Calculated properties

When SiHCl3 adsorbed on H-terminated Si(110) (one H per top-layer Si atom) (1.25 nm² surface unit cell) is calculated with transition-state theory on ωB97M-V//r2SCAN+rVV10 (remark: not checked against measurements), the log10 of the rate constant of molecular desorption in s⁻¹ (150 °C) is 12.9.